First-principles data

crystal  space group  system  functional  remark  result
WVZr  Imma  -  DFT (PBE)  -  shear modulus 51 GPa; Young's modulus 139 GPa
Nb2ZrO6  P4_2/mnm  -  DFT (PBE)  -  bulk modulus 217 GPa
Co3V  P6_3/mmc  -  r2SCAN meta-GGA  -  density 8.71 g/cm³; energy above competing phases 35 meV/atom; cohesive energy 4.76 eV/atom; states at Fermi level 0.73 per eV per atom
Ti3Ni4Li9O16  R3m  -  r²SCAN+U  -  density 4.24 g/cm³; states at Fermi level 0.122 per eV per atom
SiBO3F  P2_1  -  r²SCAN+rVV10  -  energy above competing phases 71 meV/atom
VCaO2  Fd-3m  -  r2SCAN meta-GGA  -  energy of formation -2.71 eV per atom
AlSbTe  R3  -  r²SCANh  -  energy of formation -0.36 eV per atom
Re3SiAs6  Fmm2  -  HSE06 hybrid DFT  -  theoretical least direct gap 1.61 eV
AgSbF6  R-3  -  HSE06 hybrid DFT  -  theoretical band gap 3.74 eV
KNaPt4Si2  P4/mmm  no spin  r2SCAN meta-GGA  -  volume 20.1 Å³ per atom
MoFeMgO4  Imma  -  r²SCAN+U  -  net moment 0.00 μB per atom
CaGeN2  R-3m  -  DFT (PBE)  -  volume 11.6 Å³ per atom
ScPtF6  P-1  -  HSE06 hybrid DFT  -  theoretical band gap 2.92 eV
Pb2Rh  Cmce  -  r2SCAN meta-GGA  -  density 12.36 g/cm³; energy above competing phases 4 meV/atom; cohesive energy 3.81 eV/atom; states at Fermi level 0.44 per eV per atom
Hf2BaRaO6  P6_3/mmc  -  DD-r²SCANH with spin-orbit coupling  -  excess of the least direct gap over the band gap by DD-r2SCANH 0.00 eV
tavorite-type FeSO5H  -  -  r²SCAN+U  -  spin polarisation of a current along its best direction 0.0 %; largest altermagnetic splitting 0.00 eV; mean altermagnetic splitting 0.000 eV; lead of the best altermagnetic order over the best other -5.3 meV per magnetic atom
Mn2BaP2  I4/mmm  -  r²SCAN+rVV10  -  bulk modulus 57 GPa
NaMn2O4  P4122  -  r2SCAN meta-GGA  -  volume 11.0 Å³ per atom
TaF3  P-62m  -  r²SCAN+rVV10  -  theoretical least direct gap 0.86 eV
Pt3Rh5Ca4  R-3m  -  DFT (PBE)  -  energy of formation -0.63 eV per atom
CoLa2N  P-3m1  -  r2SCAN meta-GGA  the magnetic order is undecided  largest atomic moment 1.59 μB; magnetisation 0.06 T; size of the spin polarisation at Fermi level 19 %; lead of parallel spins over the best other order -2 meV per magnetic atom
BaSrRu2O6  I4/mmm  -  r2SCAN meta-GGA  -  energy of formation -2.02 eV per atom
YOCl  I4/mmm  -  HSE06 hybrid DFT  -  theoretical band gap 6.20 eV
InNa2Sb  Fm-3m  -  r²SCAN+rVV10  -  density 4.53 g/cm³; energy above competing phases 118 meV/atom; cohesive energy 2.27 eV/atom